DSH gives orthorhombic MgCaSrP₂ (Cmc2₁, No. 36) a calculated band-gap energy of 2.06 eV.
PBEsol predicts that the orthorhombic Mo₂W₃Nb(110) surface (Imma, No. 74) (t_film = 6.1 Å) has a calculated band-gap energy of 0.00 eV.
PBEsol predicts that orthorhombic PtScGe (Pnma, No. 62) has a calculated band-gap energy of 0.00 eV.
HSE06 predicts that MgGa2GeO6 (C2/c) has a calculated band-gap energy of 4.11 eV.